DFT results

crystal	case	theory	remark	a_iso(¹⁴N) [MHz]	¹⁴N anisotropic hyperfine constant b (A∥ = a + 2b) [MHz]
w-AlN	platinum dopant on an aluminum site, charge -2, spin 1/2, about C1 symmetry, nucleus: N with 3 Al at 1.80 to 1.85 Å and 1 Pt at 2.18 Å, 2.18 Å from the atom with the most spin	r2SCAN on HSE06 geometries	in a test radical the isotropic part was over 25% off the all-electron value	13.7	5.44